{"compound": "wurtzite carborundum", "method": "DFT-PBEsol", "hole self-trapping energy EST (polaron equations) [eV]": 0.00, "self-trapped hole level depth from the polaron equations [eV]": 0.00, "max. atomic displacement around the STH [angstrom]": 0.00, "energy gain on electron self-trapping from the first-principles polaron equations [eV]": 0.00, "self-trapped electron level below the conduction band edge (polaron equations) [eV]": 0.00, "maximum atomic displacement around the self-trapped electron [angstrom]": 0.000}